Computed values

Compound  Symmetry  System  Method  Result
monoclinic CaNi5Al7  C2, No. 5  Si_Al center (next to 6 Al and 4 Ni), 1 out of 14  HSE06  density of states within about 0.4 eV of the Fermi level 0.319 states/eV per atom
orthorhombic Fe3B2  Immm, No. 71  -  r²SCAN  density of states within about 0.4 eV of the Fermi level 0.513 states/eV per atom; spin polarisation near the Fermi level -44.63 %; largest spin moment on one atom 2.275 μB
YGa2Sb  P4/mmm  neutral H interstitial, 32-atom cell  HSE06  density of states within about 0.4 eV of the Fermi level 0.303 states/eV per atom
tetragonal BaPtAuAs2  P4/nmm, No. 129  -  SOGGA  density of states within about 0.4 eV of the Fermi level 0.322 states/eV per atom
Hf2V3Pt  R-3m  neutral Pt vacancy, 24-atom cell  HSE06  density of states within about 0.4 eV of the Fermi level 0.702 states/eV per atom
CoPd2Pt2Ni4  Imm2  -  HSE06  density of states within about 0.4 eV of the Fermi level 0.346 states/eV per atom; spin polarisation near the Fermi level -30.21 %; largest spin moment on one atom 2.412 μB
rhombohedral Ba6Mg7  R-3m, No. 166  Pb_Mg center (3-fold site), 1 out of 14  GGA-PBEsol  density of states within about 0.4 eV of the Fermi level 1.031 states/eV per atom
Ta2NbSi3C6  P3m1  neutral Nb-on-Si antisite (site 1 of 3), 36-atom cell  OFR2  density of states within about 0.4 eV of the Fermi level 0.198 states/eV per atom
tetragonal IrNi6Cu  P4/mmm, No. 123  -  r²SCAN+rVV10  density of states within about 0.4 eV of the Fermi level 1.018 states/eV per atom; spin polarisation near the Fermi level -49.91 %; largest spin moment on one atom 0.867 μB
orthorhombic MnAl6  -  Sb_Al center (site 1 of 3), 1 out of 24  r²SCAN  density of states within about 0.4 eV of the Fermi level 0.283 states/eV per atom
BaAgSi  Immm  -  r²SCAN+SOC  density of states within about 0.4 eV of the Fermi level 0.592 states/eV per atom
orthorhombic MoMn2B4  Immm, No. 71  neutral B_Mn center, periodic cell with 35 atoms  r²SCAN+rVV10  density of states within about 0.4 eV of the Fermi level 0.353 states/eV per atom; spin polarisation near the Fermi level -3.65 %; net spin moment of the cell 18.23 μB; largest spin moment on one atom 2.340 μB
cubic SrPdSi  P2_13, No. 198  -  LDA  density of states within about 0.4 eV of the Fermi level 0.320 states/eV per atom
2H-tantalum disulfide  -  -  SCAN+rVV10  density of states within about 0.4 eV of the Fermi level 0.610 states/eV per atom
tetragonal MgSc2In  P4/mmm, No. 123  Hg_In center, 1 out of 8  HSE06  density of states within about 0.4 eV of the Fermi level 0.538 states/eV per atom
cubic PbNbO3  Pm-3m, No. 221  In_Pb center, 25% In-doped  HSE12s  density of states within about 0.4 eV of the Fermi level 0.248 states/eV per atom
triclinic Ba3Au8Sn3  P-1, No. 2  -  GGA-PBEsol  density of states within about 0.4 eV of the Fermi level 0.410 states/eV per atom
orthorhombic YPt5Pd2  Pbam, No. 55  Cu_Pd center, 1 out of 8  r²SCAN+SOC  density of states within about 0.4 eV of the Fermi level 0.880 states/eV per atom
cubic ScMnFe4  F-43m, No. 216  Mo_Fe center, 6.25% Mo-doped  GGA-PBEsol  density of states within about 0.4 eV of the Fermi level 0.994 states/eV per atom; spin polarisation near the Fermi level 21.95 %; net spin moment of the cell 35.58 μB; largest spin moment on one atom 3.230 μB
monoclinic Sc6PTe3Se2  C2/m, No. 12  Y_Sc center (site 2 of 2), 1 out of 18  r²SCAN  density of states within about 0.4 eV of the Fermi level 0.452 states/eV per atom
VNbMo2O10  P4mm  neutral O vacancy (next to 1 Mo and 1 V), 28-atom cell  LDA  density of states within about 0.4 eV of the Fermi level 0.259 states/eV per atom; spin polarisation near the Fermi level 28.38 %; net spin moment of the cell 3.423 μB; largest spin moment on one atom 1.462 μB
tetragonal MgLa2Si2  P4/mbm, No. 127  Ba_La center, 1 out of 12  r²SCAN  density of states within about 0.4 eV of the Fermi level 0.393 states/eV per atom
tetragonal Ca4Cd3HgGe4  I-42m, No. 121  -  LAK  density of states within about 0.4 eV of the Fermi level 0.191 states/eV per atom
tetragonal Fe6Co4PtNi  P4mm, No. 99  -  BLYP  density of states within about 0.4 eV of the Fermi level 0.954 states/eV per atom; spin polarisation near the Fermi level -70.22 %; largest spin moment on one atom 2.946 μB
cubic BaPdGe  P2_13, No. 198  -  HSE06  density of states within about 0.4 eV of the Fermi level 0.254 states/eV per atom
cubic NbIr3  Pm-3m, No. 221  -  HSEsol  density of states within about 0.4 eV of the Fermi level 0.254 states/eV per atom
orthorhombic BaSrNiO4  Cmcm, No. 63  -  r²SCAN  density of states within about 0.4 eV of the Fermi level 0.694 states/eV per atom; largest spin moment on one atom 0.537 μB
tetragonal Rb2PdAgF6  I4/mmm, No. 139  -  GGA-PBEsol  density of states within about 0.4 eV of the Fermi level 0.279 states/eV per atom
tetragonal PuRu2Si2  I4/mmm, No. 139  Hf_Pu center, 1 out of 5  N12  density of states within about 0.4 eV of the Fermi level 1.360 states/eV per atom; spin polarisation near the Fermi level 58.78 %; net spin moment of the cell 19.61 μB; largest spin moment on one atom 4.869 μB
tetragonal PtPd5As  P4/mmm, No. 123  -  HSE06  density of states within about 0.4 eV of the Fermi level 0.448 states/eV per atom
HfZr7N8  P-6m2  -  BLYP  density of states within about 0.4 eV of the Fermi level 0.282 states/eV per atom
GeSi12C  R3m  -  TM  density of states within about 0.4 eV of the Fermi level 0.060 states/eV per atom